Relaxed structures from a DFT study of these cases:
- a 2-atom Zn cluster on Ru(0001), with a quarter layer of O in hcp hollows (2×2)
- a single Zn adatom on Ru(0001), with a quarter layer of O in hcp hollows (2×2)
- a 3-atom Zn cluster on Ru(0001), with a quarter layer of O in hcp hollows (2×2)
- a 4-atom Zn cluster on Ru(0001), with a quarter layer of O in hcp hollows (2×2)
- a 5-atom Zn cluster on Ru(0001), with a quarter layer of O in hcp hollows (2×2)
- a 6-atom Zn cluster on Ru(0001), with a quarter layer of O in hcp hollows (2×2)

They can include metastable forms and reference structures, such as a clean host or a free molecule. Learned potentials proposed many of the starting structures, and made any amorphous part.

A slab (O4Ru64Zn3), relaxed in r2SCAN+rVV10 with the first 32 atoms held:
71
Lattice="10.788 0 0 -5.394 9.3427 0 0 0 26" pbc="T T F"
Ru -0.004 1.56 2
Ru 2.693 1.56 2
Ru 5.39 1.56 2
Ru 8.087 1.56 2
Ru -1.353 3.896 2
Ru 1.344 3.896 2
Ru 4.041 3.896 2
Ru 6.738 3.896 2
Ru -2.701 6.231 2
Ru -0.004 6.231 2
Ru 2.693 6.231 2
Ru 5.39 6.231 2
Ru -4.05 8.567 2
Ru -1.353 8.567 2
Ru 1.344 8.567 2
Ru 4.041 8.567 2
Ru 1.344 0.781 4.126
Ru 4.041 0.781 4.126
Ru 6.738 0.781 4.126
Ru 9.435 0.781 4.126
Ru -0.004 3.117 4.126
Ru 2.693 3.117 4.126
Ru 5.39 3.117 4.126
Ru 8.087 3.117 4.126
Ru -1.353 5.453 4.126
Ru 1.344 5.453 4.126
Ru 4.041 5.453 4.126
Ru 6.738 5.453 4.126
Ru -2.701 7.788 4.126
Ru -0.004 7.788 4.126
Ru 2.693 7.788 4.126
Ru 5.39 7.788 4.126
Ru -0.006 1.559 6.222
Ru 5.392 1.559 6.231
Ru -2.701 6.234 6.22
Ru 2.695 6.226 6.221
Ru 2.693 1.536 6.267
Ru 8.09 1.534 6.257
Ru -1.331 3.91 6.26
Ru 1.327 3.906 6.258
Ru 4.068 3.906 6.258
Ru 6.72 3.909 6.265
Ru -0.002 6.209 6.256
Ru 5.394 6.201 6.26
Ru -4.021 8.582 6.28
Ru -1.376 8.576 6.259
Ru 1.362 8.576 6.269
Ru 4.021 8.579 6.254
Ru 2.696 3.119 8.262
Ru 8.091 3.114 8.262
Ru -0.018 7.788 8.301
Ru 5.379 7.777 8.307
Ru 3.97 0.737 8.374
Ru 1.419 0.776 8.383
Ru 6.805 0.777 8.37
Ru 9.356 0.771 8.368
Ru -0.009 3.217 8.356
Ru 5.395 3.215 8.362
Ru -1.269 5.409 8.366
Ru 1.258 5.399 8.36
Ru 4.133 5.388 8.352
Ru 6.665 5.408 8.365
Ru 2.7 7.818 8.382
Ru -2.676 7.859 8.413
O -0.011 1.637 9.53
O 5.364 1.612 9.518
O 2.706 6.079 9.525
O -2.679 6.172 9.533
Zn 1.301 8.389 10.442
Zn -4.236 8.452 10.425
Zn 4.02 8.37 10.499

A slab (O4Ru64Zn3), relaxed in r2SCAN+rVV10 with the first 32 atoms held:
71
Lattice="10.788 0 0 -5.394 9.3427 0 0 0 26" pbc="T T F"
Ru -0.004 1.56 2
Ru 2.693 1.56 2
Ru 5.39 1.56 2
Ru 8.087 1.56 2
Ru -1.353 3.896 2
Ru 1.344 3.896 2
Ru 4.041 3.896 2
Ru 6.738 3.896 2
Ru -2.701 6.231 2
Ru -0.004 6.231 2
Ru 2.693 6.231 2
Ru 5.39 6.231 2
Ru -4.05 8.567 2
Ru -1.353 8.567 2
Ru 1.344 8.567 2
Ru 4.041 8.567 2
Ru 1.344 0.781 4.126
Ru 4.041 0.781 4.126
Ru 6.738 0.781 4.126
Ru 9.435 0.781 4.126
Ru -0.004 3.117 4.126
Ru 2.693 3.117 4.126
Ru 5.39 3.117 4.126
Ru 8.087 3.117 4.126
Ru -1.353 5.453 4.126
Ru 1.344 5.453 4.126
Ru 4.041 5.453 4.126
Ru 6.738 5.453 4.126
Ru -2.701 7.788 4.126
Ru -0.004 7.788 4.126
Ru 2.693 7.788 4.126
Ru 5.39 7.788 4.126
Ru -0.013 1.553 6.23
Ru 5.381 1.561 6.213
Ru -2.702 6.233 6.216
Ru 2.692 6.238 6.227
Ru 4.022 8.578 6.249
Ru 2.69 1.533 6.262
Ru 8.086 1.533 6.259
Ru -1.33 3.909 6.263
Ru 1.322 3.905 6.26
Ru 4.063 3.912 6.26
Ru 6.72 3.906 6.254
Ru -0.008 6.206 6.264
Ru 5.388 6.193 6.261
Ru -4.018 8.587 6.257
Ru -1.371 8.579 6.27
Ru 1.371 8.585 6.266
Ru 2.697 3.116 8.261
Ru 8.087 3.109 8.269
Ru 0.004 7.794 8.272
Ru 5.41 7.799 8.293
Ru 1.428 0.744 8.368
Ru 3.95 0.732 8.369
Ru 6.764 0.761 8.374
Ru 9.382 0.766 8.41
Ru -0.002 3.215 8.363
Ru 5.39 3.203 8.362
Ru -1.27 5.404 8.363
Ru 1.253 5.404 8.361
Ru 4.079 5.397 8.38
Ru 6.703 5.389 8.378
Ru -2.697 7.876 8.365
Ru 2.676 7.854 8.385
O 5.312 1.599 9.524
O -2.637 6.234 9.527
O 2.629 6.181 9.535
O 0.084 1.627 9.554
Zn 5.473 6.351 10.392
Zn 7.867 0.214 10.537
Zn 4.703 8.684 10.579

A slab (O4Ru64Zn3), relaxed in r2SCAN+rVV10 with the first 32 atoms held:
71
Lattice="10.788 0 0 -5.394 9.3427 0 0 0 26" pbc="T T F"
Ru -0.004 1.56 2
Ru 2.693 1.56 2
Ru 5.39 1.56 2
Ru 8.087 1.56 2
Ru -1.353 3.896 2
Ru 1.344 3.896 2
Ru 4.041 3.896 2
Ru 6.738 3.896 2
Ru -2.701 6.231 2
Ru -0.004 6.231 2
Ru 2.693 6.231 2
Ru 5.39 6.231 2
Ru -4.05 8.567 2
Ru -1.353 8.567 2
Ru 1.344 8.567 2
Ru 4.041 8.567 2
Ru 1.344 0.781 4.126
Ru 4.041 0.781 4.126
Ru 6.738 0.781 4.126
Ru 9.435 0.781 4.126
Ru -0.004 3.117 4.126
Ru 2.693 3.117 4.126
Ru 5.39 3.117 4.126
Ru 8.087 3.117 4.126
Ru -1.353 5.453 4.126
Ru 1.344 5.453 4.126
Ru 4.041 5.453 4.126
Ru 6.738 5.453 4.126
Ru -2.701 7.788 4.126
Ru -0.004 7.788 4.126
Ru 2.693 7.788 4.126
Ru 5.39 7.788 4.126
Ru -0.005 1.559 6.216
Ru 5.389 1.56 6.22
Ru -2.702 6.232 6.217
Ru 2.693 6.232 6.216
Ru 2.695 1.532 6.269
Ru 8.084 1.532 6.269
Ru -1.331 3.908 6.259
Ru 1.322 3.908 6.258
Ru 4.067 3.908 6.269
Ru 6.712 3.908 6.268
Ru -0.005 6.206 6.258
Ru 5.389 6.205 6.272
Ru -4.027 8.58 6.271
Ru -1.376 8.583 6.268
Ru 1.367 8.583 6.269
Ru 4.018 8.58 6.271
Ru 2.686 3.121 8.273
Ru 8.094 3.121 8.273
Ru -0.004 7.78 8.272
Ru 5.39 7.788 8.272
Ru 1.427 0.735 8.371
Ru 3.963 0.736 8.37
Ru 6.817 0.736 8.37
Ru 9.353 0.736 8.371
Ru -0.004 3.163 8.379
Ru 5.39 3.207 8.37
Ru -1.312 5.429 8.377
Ru 1.306 5.431 8.375
Ru 4.122 5.404 8.372
Ru 6.657 5.404 8.371
Ru -2.699 7.883 8.371
Ru 2.691 7.882 8.371
O -0.004 1.495 9.528
O 5.39 1.56 9.508
O -2.756 6.263 9.528
O 2.748 6.263 9.53
Zn -0.001 4.674 10.428
Zn 0.158 4.857 12.804
Zn 0.4 5.142 15.382

A slab (O4Ru64Zn3), relaxed in RPBE with the first 32 atoms held:
71
Lattice="10.788 0 0 -5.394 9.3427 0 0 0 26" pbc="T T F"
Ru -0.004 1.56 2
Ru 2.693 1.56 2
Ru 5.39 1.56 2
Ru 8.087 1.56 2
Ru -1.353 3.896 2
Ru 1.344 3.896 2
Ru 4.041 3.896 2
Ru 6.738 3.896 2
Ru -2.701 6.231 2
Ru -0.004 6.231 2
Ru 2.693 6.231 2
Ru 5.39 6.231 2
Ru -4.05 8.567 2
Ru -1.353 8.567 2
Ru 1.344 8.567 2
Ru 4.041 8.567 2
Ru 1.344 0.781 4.126
Ru 4.041 0.781 4.126
Ru 6.738 0.781 4.126
Ru 9.435 0.781 4.126
Ru -0.004 3.117 4.126
Ru 2.693 3.117 4.126
Ru 5.39 3.117 4.126
Ru 8.087 3.117 4.126
Ru -1.353 5.453 4.126
Ru 1.344 5.453 4.126
Ru 4.041 5.453 4.126
Ru 6.738 5.453 4.126
Ru -2.701 7.788 4.126
Ru -0.004 7.788 4.126
Ru 2.693 7.788 4.126
Ru 5.39 7.788 4.126
Ru 2.693 1.54 6.318
Ru 8.089 1.539 6.311
Ru -0.005 1.559 6.263
Ru 5.392 1.558 6.27
Ru -1.335 3.908 6.308
Ru 1.33 3.904 6.306
Ru 4.063 3.905 6.306
Ru 6.722 3.908 6.316
Ru -2.701 6.233 6.261
Ru -0.003 6.215 6.305
Ru 2.694 6.23 6.265
Ru 5.393 6.212 6.314
Ru -4.028 8.578 6.334
Ru -1.37 8.573 6.314
Ru 1.359 8.574 6.322
Ru 4.026 8.575 6.312
Ru 2.696 3.118 8.349
Ru 8.089 3.116 8.351
Ru -0.01 3.204 8.447
Ru 4.122 5.394 8.445
Ru -0.01 7.79 8.397
Ru 5.381 7.788 8.415
Ru 3.978 0.745 8.468
Ru 1.406 0.777 8.478
Ru 6.793 0.778 8.467
Ru 9.366 0.773 8.464
Ru 5.391 3.201 8.456
Ru -1.276 5.41 8.458
Ru 1.269 5.402 8.451
Ru 6.671 5.412 8.46
Ru -2.68 7.843 8.51
Ru 2.698 7.814 8.491
O 5.361 1.618 9.675
O -0.012 1.65 9.683
O 2.704 6.056 9.678
O -2.668 6.154 9.683
Zn -4.205 8.453 10.632
Zn 1.272 8.393 10.664
Zn 4.003 8.376 10.726

A slab (O4Ru64Zn3), relaxed in PBEsol with the first 32 atoms held:
71
Lattice="10.788 0 0 -5.394 9.3427 0 0 0 26" pbc="T T F"
Ru -0.004 1.56 2
Ru 2.693 1.56 2
Ru 5.39 1.56 2
Ru 8.087 1.56 2
Ru -1.353 3.896 2
Ru 1.344 3.896 2
Ru 4.041 3.896 2
Ru 6.738 3.896 2
Ru -2.701 6.231 2
Ru -0.004 6.231 2
Ru 2.693 6.231 2
Ru 5.39 6.231 2
Ru -4.05 8.567 2
Ru -1.353 8.567 2
Ru 1.344 8.567 2
Ru 4.041 8.567 2
Ru 1.344 0.781 4.126
Ru 4.041 0.781 4.126
Ru 6.738 0.781 4.126
Ru 9.435 0.781 4.126
Ru -0.004 3.117 4.126
Ru 2.693 3.117 4.126
Ru 5.39 3.117 4.126
Ru 8.087 3.117 4.126
Ru -1.353 5.453 4.126
Ru 1.344 5.453 4.126
Ru 4.041 5.453 4.126
Ru 6.738 5.453 4.126
Ru -2.701 7.788 4.126
Ru -0.004 7.788 4.126
Ru 2.693 7.788 4.126
Ru 5.39 7.788 4.126
Ru -0.006 1.559 6.216
Ru 5.392 1.559 6.224
Ru 1.329 3.906 6.249
Ru 4.065 3.906 6.249
Ru -2.701 6.233 6.216
Ru -0.003 6.211 6.247
Ru 2.695 6.226 6.215
Ru 4.024 8.579 6.248
Ru 2.693 1.538 6.258
Ru 8.089 1.536 6.25
Ru -1.333 3.91 6.251
Ru 6.721 3.908 6.257
Ru 5.394 6.204 6.251
Ru -4.024 8.581 6.27
Ru -1.373 8.575 6.253
Ru 1.361 8.576 6.262
Ru 2.696 3.119 8.252
Ru 8.09 3.115 8.253
Ru -0.01 3.212 8.339
Ru 5.392 3.209 8.345
Ru -1.272 5.41 8.349
Ru 1.262 5.401 8.344
Ru 4.128 5.39 8.338
Ru 6.668 5.41 8.349
Ru -0.016 7.788 8.291
Ru 5.38 7.775 8.3
Ru 3.974 0.741 8.357
Ru 1.412 0.781 8.365
Ru 6.797 0.782 8.358
Ru 9.363 0.777 8.353
Ru -2.677 7.848 8.392
Ru 2.7 7.807 8.366
O -0.009 1.643 9.513
O 5.359 1.615 9.503
O 2.704 6.074 9.507
O -2.675 6.166 9.511
Zn 1.313 8.426 10.412
Zn -4.218 8.479 10.401
Zn 4.03 8.403 10.465

A slab (O4Ru64Zn3), relaxed in RPBE with the first 32 atoms held:
71
Lattice="10.788 0 0 -5.394 9.3427 0 0 0 26" pbc="T T F"
Ru -0.004 1.56 2
Ru 2.693 1.56 2
Ru 5.39 1.56 2
Ru 8.087 1.56 2
Ru -1.353 3.896 2
Ru 1.344 3.896 2
Ru 4.041 3.896 2
Ru 6.738 3.896 2
Ru -2.701 6.231 2
Ru -0.004 6.231 2
Ru 2.693 6.231 2
Ru 5.39 6.231 2
Ru -4.05 8.567 2
Ru -1.353 8.567 2
Ru 1.344 8.567 2
Ru 4.041 8.567 2
Ru 1.344 0.781 4.126
Ru 4.041 0.781 4.126
Ru 6.738 0.781 4.126
Ru 9.435 0.781 4.126
Ru -0.004 3.117 4.126
Ru 2.693 3.117 4.126
Ru 5.39 3.117 4.126
Ru 8.087 3.117 4.126
Ru -1.353 5.453 4.126
Ru 1.344 5.453 4.126
Ru 4.041 5.453 4.126
Ru 6.738 5.453 4.126
Ru -2.701 7.788 4.126
Ru -0.004 7.788 4.126
Ru 2.693 7.788 4.126
Ru 5.39 7.788 4.126
Ru 2.694 1.536 6.32
Ru 8.085 1.536 6.32
Ru -0.004 1.562 6.26
Ru 5.39 1.56 6.261
Ru -1.334 3.906 6.312
Ru 1.326 3.906 6.312
Ru 4.063 3.906 6.32
Ru 6.717 3.906 6.32
Ru -2.699 6.23 6.261
Ru -0.005 6.21 6.312
Ru 2.691 6.23 6.261
Ru 5.39 6.209 6.322
Ru -4.03 8.578 6.322
Ru -1.372 8.58 6.32
Ru 1.364 8.58 6.32
Ru 4.022 8.578 6.322
Ru 2.689 3.119 8.364
Ru 8.091 3.119 8.364
Ru -0.004 7.784 8.364
Ru 5.39 7.788 8.36
Ru 1.417 0.74 8.468
Ru 3.971 0.741 8.467
Ru 6.809 0.74 8.467
Ru 9.362 0.74 8.468
Ru -0.004 3.154 8.484
Ru 5.39 3.199 8.467
Ru -1.321 5.435 8.482
Ru 1.314 5.435 8.479
Ru 4.114 5.41 8.469
Ru 6.666 5.41 8.468
Ru -2.701 7.873 8.468
Ru 2.692 7.873 8.468
O -0.004 1.49 9.684
O 5.39 1.56 9.661
O -2.761 6.266 9.684
O 2.753 6.266 9.684
Zn -0.002 4.675 10.622
Zn 0.108 4.799 13.108
Zn 0.404 5.142 15.824

A slab (O4Ru64Zn3), relaxed in PBEsol with the first 32 atoms held:
71
Lattice="10.788 0 0 -5.394 9.3427 0 0 0 26" pbc="T T F"
Ru -0.004 1.56 2
Ru 2.693 1.56 2
Ru 5.39 1.56 2
Ru 8.087 1.56 2
Ru -1.353 3.896 2
Ru 1.344 3.896 2
Ru 4.041 3.896 2
Ru 6.738 3.896 2
Ru -2.701 6.231 2
Ru -0.004 6.231 2
Ru 2.693 6.231 2
Ru 5.39 6.231 2
Ru -4.05 8.567 2
Ru -1.353 8.567 2
Ru 1.344 8.567 2
Ru 4.041 8.567 2
Ru 1.344 0.781 4.126
Ru 4.041 0.781 4.126
Ru 6.738 0.781 4.126
Ru 9.435 0.781 4.126
Ru -0.004 3.117 4.126
Ru 2.693 3.117 4.126
Ru 5.39 3.117 4.126
Ru 8.087 3.117 4.126
Ru -1.353 5.453 4.126
Ru 1.344 5.453 4.126
Ru 4.041 5.453 4.126
Ru 6.738 5.453 4.126
Ru -2.701 7.788 4.126
Ru -0.004 7.788 4.126
Ru 2.693 7.788 4.126
Ru 5.39 7.788 4.126
Ru -0.005 1.559 6.212
Ru 5.389 1.56 6.216
Ru -1.333 3.907 6.25
Ru 1.324 3.906 6.249
Ru -2.702 6.232 6.213
Ru -0.005 6.208 6.249
Ru 2.693 6.232 6.213
Ru 2.695 1.534 6.26
Ru 8.084 1.534 6.259
Ru 4.065 3.907 6.26
Ru 6.714 3.907 6.259
Ru 5.389 6.207 6.262
Ru -4.029 8.579 6.262
Ru -1.374 8.582 6.259
Ru 1.365 8.582 6.259
Ru 4.02 8.579 6.261
Ru 2.686 3.121 8.262
Ru 8.094 3.121 8.262
Ru -0.004 7.78 8.262
Ru 5.39 7.788 8.262
Ru 1.423 0.738 8.356
Ru 3.968 0.739 8.354
Ru 6.812 0.738 8.355
Ru 9.357 0.738 8.355
Ru -0.004 3.158 8.364
Ru 5.39 3.202 8.355
Ru -1.317 5.432 8.362
Ru 1.31 5.433 8.36
Ru 4.118 5.406 8.357
Ru 6.662 5.407 8.356
Ru -2.7 7.878 8.356
Ru 2.691 7.877 8.356
O -0.004 1.495 9.509
O 5.39 1.56 9.49
O -2.756 6.263 9.51
O 2.748 6.263 9.511
Zn -0.001 4.674 10.41
Zn 0.158 4.857 12.786
Zn 0.4 5.142 15.363

A slab (O4Ru64Zn4), relaxed in r2SCAN+rVV10 with the first 32 atoms held:
72
Lattice="10.788 0 0 -5.394 9.3427 0 0 0 26" pbc="T T F"
Ru -0.004 1.56 2
Ru 2.693 1.56 2
Ru 5.39 1.56 2
Ru 8.087 1.56 2
Ru -1.353 3.896 2
Ru 1.344 3.896 2
Ru 4.041 3.896 2
Ru 6.738 3.896 2
Ru -2.701 6.231 2
Ru -0.004 6.231 2
Ru 2.693 6.231 2
Ru 5.39 6.231 2
Ru -4.05 8.567 2
Ru -1.353 8.567 2
Ru 1.344 8.567 2
Ru 4.041 8.567 2
Ru 1.344 0.781 4.126
Ru 4.041 0.781 4.126
Ru 6.738 0.781 4.126
Ru 9.435 0.781 4.126
Ru -0.004 3.117 4.126
Ru 2.693 3.117 4.126
Ru 5.39 3.117 4.126
Ru 8.087 3.117 4.126
Ru -1.353 5.453 4.126
Ru 1.344 5.453 4.126
Ru 4.041 5.453 4.126
Ru 6.738 5.453 4.126
Ru -2.701 7.788 4.126
Ru -0.004 7.788 4.126
Ru 2.693 7.788 4.126
Ru 5.39 7.788 4.126
Ru -0.001 1.556 6.231
Ru 5.389 1.559 6.229
Ru 6.717 3.907 6.249
Ru -2.699 6.23 6.223
Ru 2.691 6.236 6.22
Ru -1.373 8.58 6.25
Ru 2.687 1.532 6.254
Ru 8.088 1.533 6.262
Ru -1.327 3.904 6.254
Ru 1.325 3.905 6.261
Ru 4.062 3.914 6.255
Ru -0.001 6.201 6.256
Ru 5.387 6.2 6.271
Ru -4.026 8.583 6.251
Ru 1.374 8.581 6.281
Ru 4.015 8.578 6.257
Ru 2.698 3.114 8.258
Ru 8.087 3.118 8.255
Ru -0.018 7.777 8.305
Ru 5.387 7.819 8.313
Ru 9.362 0.747 8.37
Ru 1.411 0.775 8.386
Ru 3.974 0.776 8.36
Ru 6.816 0.777 8.385
Ru 0 3.208 8.362
Ru 5.387 3.207 8.358
Ru -1.262 5.387 8.35
Ru 1.265 5.407 8.361
Ru 4.085 5.396 8.393
Ru 6.687 5.381 8.364
Ru -2.69 7.823 8.364
Ru 2.719 7.855 8.414
O -0.037 1.603 9.529
O 5.383 1.635 9.538
O -2.658 6.094 9.537
O 2.653 6.17 9.57
Zn 5.322 6.454 10.421
Zn 1.149 8.458 10.423
Zn -1.381 8.384 10.511
Zn -3.981 8.482 10.489

A slab (O4Ru64Zn4), relaxed in r2SCAN+rVV10 with the first 32 atoms held:
72
Lattice="10.788 0 0 -5.394 9.3427 0 0 0 26" pbc="T T F"
Ru -0.004 1.56 2
Ru 2.693 1.56 2
Ru 5.39 1.56 2
Ru 8.087 1.56 2
Ru -1.353 3.896 2
Ru 1.344 3.896 2
Ru 4.041 3.896 2
Ru 6.738 3.896 2
Ru -2.701 6.231 2
Ru -0.004 6.231 2
Ru 2.693 6.231 2
Ru 5.39 6.231 2
Ru -4.05 8.567 2
Ru -1.353 8.567 2
Ru 1.344 8.567 2
Ru 4.041 8.567 2
Ru 1.344 0.781 4.126
Ru 4.041 0.781 4.126
Ru 6.738 0.781 4.126
Ru 9.435 0.781 4.126
Ru -0.004 3.117 4.126
Ru 2.693 3.117 4.126
Ru 5.39 3.117 4.126
Ru 8.087 3.117 4.126
Ru -1.353 5.453 4.126
Ru 1.344 5.453 4.126
Ru 4.041 5.453 4.126
Ru 6.738 5.453 4.126
Ru -2.701 7.788 4.126
Ru -0.004 7.788 4.126
Ru 2.693 7.788 4.126
Ru 5.39 7.788 4.126
Ru 0 1.561 6.211
Ru 5.386 1.559 6.209
Ru -2.702 6.232 6.222
Ru 2.693 6.226 6.207
Ru 2.692 1.536 6.259
Ru 8.079 1.549 6.272
Ru -1.34 3.912 6.262
Ru 1.325 3.907 6.254
Ru 4.058 3.902 6.258
Ru 6.726 3.902 6.262
Ru -0.01 6.203 6.277
Ru 5.39 6.215 6.262
Ru -4.035 8.573 6.268
Ru -1.374 8.576 6.263
Ru 1.358 8.58 6.253
Ru 4.032 8.571 6.272
Ru 2.689 3.114 8.262
Ru 8.089 3.119 8.316
Ru -0.002 7.815 8.321
Ru 2.693 7.818 8.348
Ru 5.385 7.788 8.315
Ru 1.434 0.729 8.363
Ru 3.949 0.736 8.353
Ru 6.763 0.758 8.376
Ru 9.429 0.777 8.356
Ru -0.004 3.208 8.36
Ru 5.392 3.212 8.359
Ru -1.307 5.393 8.409
Ru 1.292 5.389 8.363
Ru 4.132 5.402 8.358
Ru 6.65 5.402 8.372
Ru -2.705 7.879 8.372
O 0.112 1.623 9.531
O 5.277 1.612 9.518
O 2.726 6.116 9.535
O -2.76 6.234 9.523
Zn -0.012 6.47 10.429
Zn 8.072 1.532 10.467
Zn 1.344 8.598 10.534
Zn 3.995 8.578 10.474

A slab (O4Ru64Zn4), relaxed in r2SCAN+rVV10 with the first 32 atoms held:
72
Lattice="10.788 0 0 -5.394 9.3427 0 0 0 26" pbc="T T F"
Ru -0.004 1.56 2
Ru 2.693 1.56 2
Ru 5.39 1.56 2
Ru 8.087 1.56 2
Ru -1.353 3.896 2
Ru 1.344 3.896 2
Ru 4.041 3.896 2
Ru 6.738 3.896 2
Ru -2.701 6.231 2
Ru -0.004 6.231 2
Ru 2.693 6.231 2
Ru 5.39 6.231 2
Ru -4.05 8.567 2
Ru -1.353 8.567 2
Ru 1.344 8.567 2
Ru 4.041 8.567 2
Ru 1.344 0.781 4.126
Ru 4.041 0.781 4.126
Ru 6.738 0.781 4.126
Ru 9.435 0.781 4.126
Ru -0.004 3.117 4.126
Ru 2.693 3.117 4.126
Ru 5.39 3.117 4.126
Ru 8.087 3.117 4.126
Ru -1.353 5.453 4.126
Ru 1.344 5.453 4.126
Ru 4.041 5.453 4.126
Ru 6.738 5.453 4.126
Ru -2.701 7.788 4.126
Ru -0.004 7.788 4.126
Ru 2.693 7.788 4.126
Ru 5.39 7.788 4.126
Ru -0.01 1.557 6.24
Ru 2.706 1.555 6.231
Ru 5.389 1.559 6.217
Ru 8.066 1.556 6.245
Ru -1.358 3.91 6.248
Ru 1.347 3.91 6.231
Ru -2.7 6.232 6.227
Ru 2.691 6.232 6.217
Ru -4.04 8.556 6.248
Ru 4.027 8.551 6.245
Ru 4.066 3.91 6.263
Ru 6.728 3.906 6.279
Ru -0.007 6.213 6.27
Ru 5.393 6.218 6.28
Ru -1.37 8.574 6.269
Ru 1.365 8.579 6.267
Ru 1.413 0.74 8.299
Ru 9.402 0.763 8.32
Ru 2.663 3.1 8.275
Ru 8.133 3.1 8.313
Ru -0.007 3.196 8.299
Ru -0.006 7.787 8.278
Ru 5.399 7.837 8.313
Ru 3.963 0.734 8.367
Ru 6.753 0.743 8.371
Ru 5.388 3.207 8.372
Ru -1.272 5.411 8.377
Ru 1.265 5.409 8.367
Ru 4.118 5.406 8.372
Ru 6.659 5.407 8.38
Ru 2.667 7.819 8.37
Ru -2.697 7.878 8.377
O 5.338 1.591 9.518
O -2.696 6.234 9.5
O 2.694 6.17 9.519
Zn 0.111 0.035 10.437
Zn 8.135 0.025 10.4
Zn -1.267 2.422 10.436
Zn 1.525 2.443 10.395
O 0.185 1.67 11.493

A slab (O4Ru64Zn4), relaxed in r2SCAN+rVV10 with the first 32 atoms held:
72
Lattice="10.788 0 0 -5.394 9.3427 0 0 0 26" pbc="T T F"
Ru -0.004 1.56 2
Ru 2.693 1.56 2
Ru 5.39 1.56 2
Ru 8.087 1.56 2
Ru -1.353 3.896 2
Ru 1.344 3.896 2
Ru 4.041 3.896 2
Ru 6.738 3.896 2
Ru -2.701 6.231 2
Ru -0.004 6.231 2
Ru 2.693 6.231 2
Ru 5.39 6.231 2
Ru -4.05 8.567 2
Ru -1.353 8.567 2
Ru 1.344 8.567 2
Ru 4.041 8.567 2
Ru 1.344 0.781 4.126
Ru 4.041 0.781 4.126
Ru 6.738 0.781 4.126
Ru 9.435 0.781 4.126
Ru -0.004 3.117 4.126
Ru 2.693 3.117 4.126
Ru 5.39 3.117 4.126
Ru 8.087 3.117 4.126
Ru -1.353 5.453 4.126
Ru 1.344 5.453 4.126
Ru 4.041 5.453 4.126
Ru 6.738 5.453 4.126
Ru -2.701 7.788 4.126
Ru -0.004 7.788 4.126
Ru 2.693 7.788 4.126
Ru 5.39 7.788 4.126
Ru -0.008 1.559 6.213
Ru 5.389 1.559 6.231
Ru -2.704 6.231 6.227
Ru 2.693 6.228 6.219
Ru 2.698 1.533 6.259
Ru 8.084 1.535 6.272
Ru -1.327 3.903 6.255
Ru 1.322 3.906 6.258
Ru 4.066 3.908 6.26
Ru 6.713 3.908 6.267
Ru 0.001 6.204 6.253
Ru 5.391 6.202 6.257
Ru -4.021 8.582 6.263
Ru -1.378 8.58 6.261
Ru 1.36 8.582 6.255
Ru 4.012 8.581 6.263
Ru 2.695 3.117 8.261
Ru 8.086 3.121 8.264
Ru -1.252 5.39 8.347
Ru -0.01 7.783 8.258
Ru 5.369 7.779 8.31
Ru 3.954 0.731 8.37
Ru 6.813 0.733 8.37
Ru 9.348 0.741 8.379
Ru 1.403 0.785 8.367
Ru -0.002 3.211 8.362
Ru 5.384 3.213 8.37
Ru 1.267 5.406 8.363
Ru 4.11 5.402 8.371
Ru 6.668 5.397 8.379
Ru -2.674 7.833 8.395
Ru 2.663 7.869 8.366
O -0.042 1.625 9.53
O 5.38 1.564 9.485
O -2.619 6.094 9.624
O 2.648 6.199 9.614
Zn -4.227 8.619 10.409
Zn 4.165 7.28 10.507
Zn -3.016 6.723 11.439
Zn 5.469 6.435 12.321

A slab (O4Ru64Zn4), relaxed in RPBE with the first 32 atoms held:
72
Lattice="10.788 0 0 -5.394 9.3427 0 0 0 26" pbc="T T F"
Ru -0.004 1.56 2
Ru 2.693 1.56 2
Ru 5.39 1.56 2
Ru 8.087 1.56 2
Ru -1.353 3.896 2
Ru 1.344 3.896 2
Ru 4.041 3.896 2
Ru 6.738 3.896 2
Ru -2.701 6.231 2
Ru -0.004 6.231 2
Ru 2.693 6.231 2
Ru 5.39 6.231 2
Ru -4.05 8.567 2
Ru -1.353 8.567 2
Ru 1.344 8.567 2
Ru 4.041 8.567 2
Ru 1.344 0.781 4.126
Ru 4.041 0.781 4.126
Ru 6.738 0.781 4.126
Ru 9.435 0.781 4.126
Ru -0.004 3.117 4.126
Ru 2.693 3.117 4.126
Ru 5.39 3.117 4.126
Ru 8.087 3.117 4.126
Ru -1.353 5.453 4.126
Ru 1.344 5.453 4.126
Ru 4.041 5.453 4.126
Ru 6.738 5.453 4.126
Ru -2.701 7.788 4.126
Ru -0.004 7.788 4.126
Ru 2.693 7.788 4.126
Ru 5.39 7.788 4.126
Ru 2.688 1.536 6.307
Ru 8.088 1.537 6.312
Ru -0.002 1.556 6.272
Ru 5.388 1.559 6.269
Ru -1.331 3.903 6.3
Ru 1.327 3.904 6.309
Ru 4.057 3.911 6.304
Ru 6.721 3.905 6.296
Ru -2.7 6.234 6.269
Ru -0.002 6.213 6.307
Ru 2.692 6.234 6.26
Ru 5.386 6.208 6.319
Ru -4.032 8.577 6.309
Ru -1.368 8.576 6.307
Ru 1.367 8.578 6.333
Ru 4.024 8.573 6.311
Ru 2.695 3.116 8.346
Ru 8.088 3.116 8.341
Ru 5.387 3.195 8.447
Ru -1.273 5.393 8.441
Ru -0.013 7.787 8.41
Ru 5.39 7.807 8.417
Ru 1.397 0.777 8.486
Ru 3.986 0.78 8.453
Ru 6.8 0.781 8.477
Ru 9.371 0.752 8.463
Ru -0.004 3.198 8.455
Ru 1.271 5.413 8.452
Ru 4.08 5.402 8.487
Ru 6.695 5.39 8.453
Ru -2.691 7.82 8.477
Ru 2.715 7.839 8.507
O -0.043 1.619 9.684
O 5.381 1.651 9.692
O -2.652 6.074 9.687
O 2.648 6.15 9.719
Zn 5.304 6.434 10.629
Zn 1.192 8.465 10.625
Zn -1.38 8.4 10.738
Zn -3.99 8.521 10.702
